Simulation summary

Q: What does GGA-PBEsol give for ScAg5 in F-43m?
A: The Poisson's ratio (Hill average) is 0.359, the longitudinal speed of sound in a polycrystal is 4.121 km/s, the transverse speed of sound in a polycrystal is 1.930 km/s and the elastic Debye temperature is 246.5 K.